Calculated properties

According to MACE-MPA-0 (machine-learned potential), Zr4C3N in Pm-3m has a V/N of 13 Å3/atom.
At the PBEsol level, Hf3TiO8 in C222 shows a mean nearest-neighbour (NN) distance of hafnium for a coordination number of 6 of 2.064 Å.
At the PW91 level, an ordered InTe₀.₅S₀.₅(100) slab in Pmn2₁ (4.2-Å-thick slab) (remark: doubtful: it includes the strain energy of another functional's geometry) shows a surface formation energy of 0.0 J/m^2.
At the PBEsol level, the Te_Se defect in a sheet of NbSSe (1 of 12 replaced) shows a ΔE_sub of 0.7 eV.
According to LDA, the Cd_Zn defect in B32 LiZn (1 of 16 replaced) has an electronic DOS in a window of about ±0.4 eV centered on the Fermi energy of 0.312 states/eV per atom.
According to PBEsol, Y₂Sc₃N₅ in Immm has a compression modulus of 192 GPa.
According to PBEsol, Mg₂ZnO₃ in I4/mmm has a V/N of 9 Å3/atom.
According to PBEsol, a RhMnS₄(010) slab in P2₁/c (8.2-Å-thick slab) (remark: doubtful) has an average nearest-neighbor distance of 2.198 Å, a height difference between the highest and lowest nuclei in the film of 6.742 Å and a closest atom–atom distance of 2.127 Å.